Calculated properties

Within AM05, a Sn_Al center in β-TiAl₂O₅ (Cmcm, no. 63) (substitution level 1/12) (remark: doubtful) is found to have a cell spin magnetic moment of 0.998 μ_B.

A V_N (q = 0) center (next to 1 Al and 3 Ga) in AlGa₆InN₈ (F4̄3m, no. 216) (32-atom simulation cell) was studied in RS-DDH (remark: doubtful), where its cell spin magnetic moment equals 0.500 μ_B and its maximum site-projected spin moment equals 0.049 μ_B.